Computed values

As2 Be1 K2 Rb2(11-20) in R-3m (14.2 Å film) was studied in r²SCAN, where its surface energy per unit area equals 0.32 J/m^2. Within HSE, Co1 Hf6 Pd2(010) in Amm2 (6.9 Å film) (remark: doubtful: it includes the strain energy of another functional's geometry) is found to have a surface energy per unit area of 1.59 J/m^2. Pt2 Ta1(001) in I4/mmm (12.6 Å film) was studied in HSEsol (remark: doubtful: it includes the strain energy of another functional's geometry), where its surface energy per unit area equals 2.80 J/m^2. Within r²SCAN, Ag1 Ir1 La2(11-20) in R-3m (6.3 Å film) (remark: doubtful: the cells may differ in a second way, such as a distortion that only some of them made, so their differences needn't come from the stated change) is found to have a surface energy per unit area of 0.98 J/m^2. Within r2SCAN+D3(BJ)-ATM, Cu2 Hf1 S3(100) in P2_1/m (18.1 Å film) is found to have a surface energy per unit area of 0.47 J/m^2. Within PET-OMat-S (machine-learned potential), Ag1 Al1 Ca1 Y1(110) in F-43m (7.7 Å film) is found to have a surface energy per unit area of 0.79 J/m^2. Ba1 Mo1 O4(100) in P2_1/m (13.8 Å film) was studied in DFT-LDA (remark: doubtful: it includes the strain energy of another functional's geometry), where its surface energy per unit area equals 0.45 J/m^2. The (10-10) surface of CdSn3Se4 in R-3m (4.8 Å film) was studied in PET-OMAD-S (machine-learned potential) (remark: doubtful: the cells may differ in a second way, such as a distortion that only some of them made, so their differences needn't come from the stated change), where its surface energy per unit area equals 0.30 J/m^2. Ag6 Au7(10-11) in R-3m (13.9 Å film) was studied in EAM (force field), where its surface energy per unit area equals 0.90 J/m^2. Within SevenNet-l3i5 (machine-learned potential), the (001) surface of HfO2 in Pbcn (10.4 Å film) is found to have a surface energy per unit area of 1.42 J/m^2. Within MACE-MPA-0 (machine-learned potential), Al2 Cu4 Zr3(110) in C2/m (7.6 Å film) is found to have a surface energy per unit area of 1.68 J/m^2. Nb1 Ta1 V1 W1(110) in F-43m (9.0 Å film) was studied in r²SCAN, where its surface energy per unit area equals 2.66 J/m^2. Within r2SCAN+D3(BJ), Al1 V3 W2(101) in P4/mmm (11.7 Å film) is found to have a surface energy per unit area of 3.70 J/m^2. Within GGA-PBEsol, Ni2 Sb2 Sr1(100) in P4/nmm (4.5 Å film) is found to have a surface energy per unit area of 0.77 J/m^2. Within PET-MAD-S 1.6 (machine-learned potential), the (100) surface of Pb4Se3Te in Imm2 (15.5 Å film) is found to have a surface energy per unit area of 0.21 J/m^2. Ge1 Sc1 Se1(100) in P4/nmm (9.2 Å film) was studied in r²SCAN, where its surface energy per unit area equals 1.14 J/m^2.